DFT results

With DFT-r2SCAN, we obtain for lead sulfide [C2/m] an average effective mass of the heavier carrier of 0.37 m_e.